rhombohedral CsLaTeS (space group R3m) by r²SCAN+rVV10 -> valence-band hole effective mass within the ab plane 0.76 m₀, c-axis hole mass mh,c 5.6 m₀
TlBrCl4 (space group C2/c) by r²SCAN+rVV10 -> effective hole mass along a direction 4° from the a axis 1.4 m₀, hole effective mass mh* at 4° from the (001) normal 9.0 m₀
orthorhombic francium lanthanum fluoride (FrLa2F7) (space group Cmmm) by DFT (r2SCAN) -> mh* along a 0.99 m₀, mh* along b 10 m₀
monoclinic magnesium zinc oxide (Mg2ZnO3) (space group Cc) by DFT (r2SCAN) -> hole effective mass perpendicular to the ab plane 1.4 m₀, mh* along a 6.3 m₀, mh* along b 28 m₀
orthorhombic potassium strontium neptunium fluoride (K2SrNpF8) (space group Pmmm) by DFT (r2SCAN) -> mh* along a 9.9 m₀
Y2MoO6 (space group P42/mnm) by DFT (r2SCAN) -> valence-band hole effective mass within the ab plane 2.5 m₀, c-axis hole mass mh,c 2.3 m₀
orthorhombic bismuth(III) fluoride (BiF3) (space group Cmcm) by DFT (r2SCAN) -> c-axis hole mass mh,c 2.1 m₀, mh* along a 4.4 m₀, mh* along b 5.6 m₀
monoclinic sodium rhodium fluoride (Na3RhF6) (space group P21/c) by DFT (r2SCAN) -> hole effective mass mh* at 8° from the (001) normal 22 m₀, mh* along b 32 m₀, effective hole mass along a direction 8° from the a axis 39 m₀
trigonal GaSiPS (space group P3m1) by r²SCAN+rVV10 -> valence-band hole effective mass within the ab plane 2.3 m₀, c-axis hole mass mh,c 0.18 m₀
triclinic bismuth copper molybdenum oxide (BiCuMo2O8) (space group P1) by DFT (r2SCAN) -> hole effective mass along a direction 10° from [1−10] 2.8 m₀, hole effective mass at 21 degrees from the direction perpendicular to the bc plane 4.9 m₀, hole effective mass mh* at 9° from the (001) normal 22 m₀
SmOBr (space group P4/nmm) by r²SCAN+rVV10 -> valence-band hole effective mass within the ab plane 2.1 m₀, c-axis hole mass mh,c 1.6 m₀
monoclinic thallium lanthanum bromide (TlLaBr4) (space group C2/c) by r²SCAN+rVV10 -> effective mass of holes in the [101] direction 3.0 m₀, mh* along b 3.4 m₀, hole effective mass along a direction 10° from [10−1] 7.9 m₀
monoclinic CsGeICl2 (space group Cm) by r²SCAN+rVV10 -> c-axis hole mass mh,c 0.061 m₀, mh* along a 0.43 m₀, mh* along b 0.44 m₀
monoclinic C6H6N2O8U (space group Pc) by r²SCAN+rVV10 -> m* of holes at 22° from the c-axis 6.0 m₀, hole effective mass at 22 degrees from the direction perpendicular to the bc plane 20 m₀
monoclinic C7H5NO3S (space group P21/c) by r²SCAN+rVV10 -> mh* along b 2.2 m₀, hole effective mass along a direction 3° from [10−1] 7.6 m₀, hole effective mass along a direction 15° from [101] 14 m₀
B2S3 (space group P21/c) by r²SCAN+rVV10 -> mh* along b 1.0 m₀, effective hole mass along a direction 2° from the a axis 1.4 m₀, hole effective mass mh* at 2° from the (001) normal 44 m₀
orthorhombic ScCm2TaO7 (space group Imma) by DFT (r2SCAN) -> mh* along a 5.8 m₀, c-axis hole mass mh,c 6.6 m₀, mh* along b 9.1 m₀
monoclinic rubidium mercury manganese bromide (RbHgMnBr5) (space group C2/c) by r²SCAN+U+rVV10 -> hole effective mass at 7 degrees from the direction perpendicular to the bc plane 2.2 m₀, m* of holes at 7° from the c-axis 8.5 m₀, mh* along b 50 m₀
monoclinic LiAc(CO3)2 (space group C2/c) by DFT (r2SCAN) -> mh* along b 6.0 m₀, effective hole mass along a direction 9° from the a axis 7.8 m₀, hole effective mass mh* at 9° from the (001) normal 13 m₀
triclinic SrMgCo(PO4)2 (space group P-1) by r²SCAN+U -> hole effective mass along a direction 20° from [110] 50 m₀
monoclinic K3SiTe3 (space group C2/m) by r²SCAN+rVV10 -> hole effective mass along a direction 3° from [10−1] 0.62 m₀, mh* along b 1.2 m₀, hole effective mass along a direction 8° from [101] 2.6 m₀
orthorhombic lithium neptunium oxide (Li2NpO3) (space group Cmmm) by DFT (r2SCAN) -> c-axis hole mass mh,c 5.4 m₀, mh* along a 11 m₀
monoclinic indium gallium selenide (InGaSe3) (space group C2/m) by r²SCAN+rVV10 -> hole effective mass along a direction 7° from [10−1] 0.36 m₀, hole effective mass along a direction 21° from [101] 2.2 m₀, mh* along b 4.8 m₀
triclinic C10H8CoN2O6V2 (space group P-1) by r²SCAN+rVV10 -> hole effective mass along a direction 12° from [110] 18 m₀, hole effective mass along a direction 12° from [1−10] 32 m₀